Simulation summary

amorphous ZrSiO4, reaction Zr-O + H2O → Zr-OH + H-O of one molecule with one Zr-O bond, at one 2.07 Å bond picked for a low transition state, with the attacked Zr bonded to 5 O, and the leaving O to 3 Zr at angles of 99° and 155° to the bond | transition-state theory on r²SCAN+rVV10 (remark: not checked against measurements; a learned potential made the glass; other bonds change too; the search is unsure in glasses with a metal; the attacked bond doesn't fully break; no tunnelling or back reaction) | log10 of the rate constant in s⁻¹ (once the molecule is beside the bond, 400 °C): 10.8 | log10 of the rate per bond in s⁻¹ (in equilibrium with the gas at 1 bar, 400 °C): 10.8 | log10 of the rate constant in s⁻¹ (once the molecule is beside the bond, 900 °C): 11.9 | log10 of the rate per bond in s⁻¹ (in equilibrium with the gas at 1 bar, 900 °C): 9.0
MgO (magnesium oxide) (space group Fm-3m, no. 225), cleavage fracture on (211) planes, cleaved between atomic layers 0.86 Å apart, each surface terminated by both Mg and O | r²SCAN+rVV10 on r²SCAN geometries (remark: not checked against measurements) | relaxed work of separation (both faces together, in the 1×1 cell): 6.67 J/m² | rigid work of separation (both faces together, unrelaxed): 9.11 J/m² | peak traction (in rigid separation, estimated at r2SCAN's peak opening): 50.2 GPa
amorphous SiO2 with 4.1 OH/nm², functionalized by O-H* + MoOF4 → O-MoOF3* + HF, H2 adsorbed, in-plane cell area 1.45 nm² | transition-state theory on optB88-vdW//r²SCAN+rVV10 (remark: not checked against measurements; one patch of a glass that a learned potential made; the slab has a lower form) | Arrhenius activation energy of molecular desorption (250 °C): 0.06 eV | log10 of the rate constant of molecular desorption in s⁻¹ (150 °C): 11.5 | log10 of the rate constant of molecular desorption in s⁻¹ (250 °C): 11.6 | log10 of the rate constant of molecular desorption in s⁻¹ (350 °C): 11.7 | log10 of the rate constant of molecular desorption in s⁻¹ (450 °C): 11.8
Si dangling-bond defect backed by Ge, O and Si, one each, near the interface of HfO2/SiO2 on Si0.75Ge0.25(001) strained to Si, 0.6 Å into the Si0.75Ge0.25 from interface 1, the upper (001) face of Si0.75Ge0.25 against SiO2, total charge 0, reaction: Si-H + NH3 → Si-NH2 + H2 | RPBE (remark: one path at one site in one model; an end point may not be fully relaxed; not checked against measurements) | forward barrier: 3.75 eV
low-density a-InGaZnO4 model with ρ = 4.75 g·cm⁻³, O atom (bonded to 2 In and 2 Zn; 2.88 Å from the defect) at an O vacancy holding two H (charge 0; as two H on metals; the missing O was bonded to 1 In and 3 Zn; nearest metals Zn at 1.9 Å, In at 2.0 Å, Zn at 2.1 Å, Zn at 2.9 Å and Zn at 3.1 Å) | HSE06 on r²SCAN geometries (remark: such values missed their lab check; a learned potential made the glass) | quadrupole coupling C_Q of ¹⁷O: -3.15 MHz
amorphous HfAl2O5, reaction Hf-O + H2O → Hf-OH + H-O of one molecule with one Hf-O bond, at one 2.07 Å bond picked for a low transition state, with the attacked Hf bonded to 7 O, and the leaving O to 2 Al and 1 Hf at angles of 103° and 104° to the bond | PBE0-D3(BJ) on r²SCAN+rVV10 geometries (remark: not checked against measurements; a learned potential made the glass; other bonds change too; the search is unsure in glasses with a metal; includes a lasting rearrangement of the glass) | energy of the molecule beside the bond before it reacts (relative to the free gas and the empty glass): -0.45 eV
an isolated pair of neutral Be and Na atoms, lowest electronic state found | scalar-relativistic r²SCAN | highest occupied orbital energy (0.6 Å apart): -3.06 eV | highest occupied orbital energy (0.7 Å apart): -2.93 eV | highest occupied orbital energy (0.8 Å apart): -3.12 eV | highest occupied orbital energy (0.9 Å apart): -3.30 eV | highest occupied orbital energy (1 Å apart): -3.45 eV | highest occupied orbital energy (1.1 Å apart): -3.52 eV
gaseous SiBr2I2⁺, doublet, rearranged, cation of: dibromodiiodosilane | ωB97X-D3(BJ) | shortest Si-Br distance: 2.136 Å | shortest Si-I distance: 2.439 Å
β-silicon nitride, Sb atom occupying a N lattice site (SbN), lowest-energy configuration for each charge state | hybrid DFT (HSE06) (remark: not checked against measurements) | change in formation energy at a hydrostatic volume change of -1.5% (charge +2, Fermi level at the valence band top): 488 meV | change in formation energy at a hydrostatic volume change of +1.5% (charge +2, Fermi level at the valence band top): -484 meV | change in formation energy at -2% biaxial strain in the (001) plane (charge +2, Fermi level at the valence band top): 1647 meV | change in formation energy at +2% biaxial strain in the (001) plane (charge +2, Fermi level at the valence band top): -1725 meV | change in formation energy at -1% strain under uniaxial stress along [100] in the most favourable orientation (charge +2, Fermi level at the valence band top): 243 meV | change in formation energy at +1% strain under uniaxial stress along [100] in the most favourable orientation (charge +2, Fermi level at the valence band top): -246 meV
bcc Mo(110) / FeB-type HfSi(010) junction, layers listed bottom to top, 10:2 commensurate supercell, up to 2.8% strain, close-packed directions misaligned by 4° between successive crystals | r²SCAN + Landauer transport (remark: this method missed its lab check on sharp joins of pure metals; an idealized interface; may not be converged; a lower structure may exist) | specific resistance: 6.08 fΩ m² | mean electron reflection probability (incident from the lower Mo): 89.6 % | mean electron reflection probability (incident from the upper HfSi): 54.1 % | Landauer conductance per area: 0.1183 ×10¹⁵ S/m²
amorphous In-Ga-Zn-O (In:Ga:Zn = 1:3:6), O atom (bonded to 2 Ga and 1 Zn; 2.89 Å from the defect) at interstitial H (charge +1; as a hydroxyl; nearest metals Ga at 2.4 Å, Zn at 2.6 Å, Zn at 2.7 Å, Zn at 2.8 Å and Ga at 3.2 Å) | DFT (r2SCAN) (remark: not checked against measurements; a learned potential made the glass; without the cell's charged background, about 0.2 eV higher per unit of positive charge; with the core hole its sign may differ) | initial-state O 1s binding-energy shift (relative to its element's mean in the defect-free film): 0.04 eV | initial-state O 1s binding-energy shift (relative to the same atom without the defect): 0.06 eV
N replacing O, plus added H, near the interface of an amorphous HfO2 layer on amorphous In3GaZn2O8, 6.4 Å from interface 1 on the amorphous In3GaZn2O8 side | DFT (r2SCAN) (remark: one site in one model; includes a wider rearrangement of the stack; not checked against measurements) | binding energy (positive if bound) relative to a free H atom (charge +2 before and after): 3.22 eV
the reaction CH2OH* → CHOH* + H* on Ni/Si-terminated NiSi(010) (axes b < a < c) | r²SCAN+rVV10//rev-vdW-DF2 (remark: the same calculation in rev-vdW-DF2 missed its lab check) | activation barrier from the adsorbed reactant: 1.38 eV
ferroelectric lithium niobate (space group R3c, no. 161), Al atom occupying a Li lattice site (AlLi) | r²SCAN with HSE06 band edges + a polaron self-interaction correction (remark: the host's gap is unsure) | transition level above valence band (+2/+1): 4.42 eV | transition level below conduction band (+2/+1): 0.62 eV
product complex of the gas-phase protolysis Ni(CH2CHCH2)Cp + HI → Ni(CH2CHCH2)I + CpH, spin singlet | ωB97X-D3(BJ) | H-C distance (bond that the reaction forms): 1.10 Å | H-C Mayer bond order (bond that the reaction forms): 0.91
third intermediate in the aqueous cleavage of the Si-O bond of Si(OSi(OH)3)2F-OSi(OH)3 (a cluster model of SiO2) by water, 3 further explicit waters, in pure water, associative path; at this point: adduct | ωB97M-V/SMD//B3LYP-D4 | Si-O Wiberg bond order (bond to the leaving group): 0.31 | intrinsic atomic orbital charge on the central Si: 1.95 e | intrinsic atomic orbital charge on the leaving O: -0.86 e
the gas-phase dissociative electron attachment e⁻ + SiH2(NHMe2) → SiH2⁻ + HNMe2 | B2GP-PLYP-D3(BJ)//ωB97X-D3(BJ) (remark: not checked against measurements) | thermochemical threshold energy at 0 K: 0.39 eV
reaction Ti(cyclo[CCHCHCHCH])(CH3)2(Cp)* → Ti(CH3)2(Cp)* + cyclo[CCHCHCHCH]* on Al-terminated Al3Ti(110) | rev-vdW-DF2 (remark: this method missed its lab check; the barrier may be too low, as DFT didn't follow the whole path) | activation barrier from the adsorbed reactant: 0.98 eV
fully oxygen-covered TiN(111), with the O adatoms extending the N sublattice and a third of them carrying H, N atom (bonded to 2 H and 2 C) of intact adsorbed HNMe2, surface coverage 1.08 nm⁻² | r²SCAN on r²SCAN+rVV10 geometries (remark: an idealized termination; at best metastable, as a reacted form is lower) | Bader charge of N (ground state): -1.16 e
pristine Cu(100) surface, etch step CHF3(g) → CHF2 (on 1 Cu) + F (on 3 Cu) (CHF3 breaking its C-F bond), 1.01 nm² slab cell | r²SCAN+rVV10 | F-C distance at the transition state (a bond that the reaction breaks): 2.10 Å | lower bound on the transition state's imaginary frequency: 315 cm-1
ZnEt2 adsorbed on Ge(100)-(2×1), with one OH and one H on each dimer, and every OH on the same side of the row, intact molecule, surface coverage 0.78 nm^-2 | HSE06-D3//r²SCAN+rVV10 (remark: not checked against measurements; at best metastable, as a reacted form is lower in r2SCAN+rVV10) | adsorption energy (negative if bound): -0.83 eV
gas-phase reaction SnMe3(dmp) → SnMe3 + dmp, dmp: 3-dimethylaminopropyl | a collision-limit estimate on ωB97M(2)//PBE0-D3(BJ) (remark: not checked against measurements) | log10 of an upper bound on the high-pressure rate constant in s⁻¹ (200 °C): -11.7 | log10 of an upper bound on the high-pressure rate constant in s⁻¹ (300 °C): -6.0 | log10 of an upper bound on the high-pressure rate constant in s⁻¹ (400 °C): -2.0
monoclinic ZrO2 (P21/c) missing 1.56% of its O atoms, with the resulting vacancies uncompensated, lattice-matched to the (111) plane of the polar phase at 0% biaxial strain, in its own lowest-energy orientation, Zr32O63 supercell | DFT (r2SCAN) (remark: not checked against measurements; the monoclinic phase is strongly distorted) | shortest edge of the pseudocubic cell: 5.103 Å | middle edge of the pseudocubic cell: 5.208 Å | longest edge of the pseudocubic cell: 5.425 Å
amorphous In-Ga-Zn oxide (In:Ga:Zn = 2:1:1), Ga atom (bonded to 4 O; 3.75 Å from the defect) at an O vacancy holding two H (charge 0; as two H on metals; the missing O was bonded to 2 In and 2 Zn; nearest metals Zn at 2.0 Å, In at 2.1 Å, In at 2.2 Å, Zn at 2.5 Å and Zn at 3.4 Å) | LAK on r²SCAN geometries (remark: such values missed their lab check; a learned potential made the glass) | quadrupole coupling C_Q of ⁷¹Ga: -19.5 MHz
p(2×2)-O/Ir(111) (0.25 ML, fcc hollow), surface Ir atom (bonded to 9 Ir, and to I of the adsorbate; 1.3 Å below the adsorbate-free surface's top heavy atom; one of 3 alike) beside reacted HI (split into I (on Ir) and H (on O)), surface coverage 0.98 nm⁻² | r²SCAN ΔSCF on r²SCAN+rVV10 geometries (remark: its lab check passed, but had no case like this; other products may be lower) | core-level Ir 4f7/2 binding energy (from the Fermi level, calibrated to one measured line): 60.48 eV | core-level Ir 4f7/2 binding-energy shift (relative to the substrate's own line): -0.33 eV | initial-state part of the Ir 4f7/2 shift (relative to the substrate's own line): -0.36 eV | final-state (screening) part of the Ir 4f7/2 shift (relative to the substrate's own line): 0.03 eV
bare W(110), methoxo(methyl)bis(methylcyclopentadienyl)hafnium adsorbed on a full inhibitor layer of ethanol (bound by EtOH → C2H5O* + ½ H2; 6.7 per nm²), 1.48 nm² cell, gas at 10 Pa | transition-state theory on optB88-vdW//r²SCAN+rVV10 (remark: not checked against measurements; with estimated vibrations) | log10 of the equilibrium fractional coverage by the intact molecule, ignoring reactions (250 °C): -6.6
the gas-phase reaction GaBr3 + H2O → GaBr2(OH) + HBr | transition-state theory on ωB97M(2)//ωB97M-V (remark: not checked against measurements; the saddle lies below the separated products; the barrier from the reactants' complex may be much higher) | log10 of the rate per molecule in s⁻¹ under 100 Pa of the co-reactant (200 °C): -1.6 | log10 of the rate per molecule in s⁻¹ under 100 Pa of the co-reactant (300 °C): -0.8 | log10 of the rate per molecule in s⁻¹ under 100 Pa of the co-reactant (400 °C): -0.2
an isolated pair of neutral Mg and Ti atoms, lowest electronic state found, head-on collision, by centre-of-mass energy | scalar-relativistic MP2 (remark: not checked against measurements) | distance of closest approach (at 1 eV): 2.340 Å | distance of closest approach (at 3 eV): 1.948 Å | distance of closest approach (at 10 eV): 1.506 Å | distance of closest approach (at 30 eV): 1.201 Å | distance of closest approach (at 100 eV): 0.906 Å | distance of closest approach (at 300 eV): 0.627 Å
gas-phase reaction SiH2(NEt2)2 → SiH(NEt2)2 + H | ωB97M(2)//PBE0-D3(BJ) | bond dissociation enthalpy at 298 K: 389.8 kJ/mol
gaseous Nb(NtBu)Cl3, name: (tert-butylimido)trichloroniobium | binary-encounter-Bethe (BEB) theory on Hartree-Fock orbitals with an ωB97M-V threshold (remark: not checked against measurements; Hartree-Fock's electronic state may differ from DFT's) | total electron-impact ionization cross section at 10 eV: 0.0185 Å² | total electron-impact ionization cross section at 12 eV: 0.507 Å² | total electron-impact ionization cross section at 15 eV: 2.35 Å² | total electron-impact ionization cross section at 20 eV: 8.11 Å² | total electron-impact ionization cross section at 30 eV: 16.2 Å² | total electron-impact ionization cross section at 50 eV: 23.1 Å²
the gas-phase dissociative electron attachment e⁻ + ZrCl3 → ZrCl2 + Cl⁻ | r²SCAN-D4//ωB97X-D3(BJ) (remark: not checked against measurements) | thermochemical threshold energy at 0 K: 1.72 eV
borophosphosilicate glass with three B and two P to 14 Si (modelled as Si28B6P4O75), reaction P-O + HF → P-F + H-O of one molecule with one P-O bond, at one 1.56 Å bond picked for a low transition state, with the attacked P bonded to 4 O, and the leaving O to 1 P and 1 Si at an angle of 147° to the bond, at the transition state | r²SCAN+rVV10 (remark: the glass is a bond-switching model; other bonds change too; the highest of 3 saddles; the H passes by way of another atom; a higher saddle may lie on the way) | imaginary wavenumber with the rest of the glass held still: 185 cm-1 | distance from the attacked P to the leaving O: 2.24 Å | distance from the attacked P to the molecule's F: 1.55 Å | distance from the molecule's F to the transferred H: 3.22 Å | distance from the leaving O to the transferred H: 1.43 Å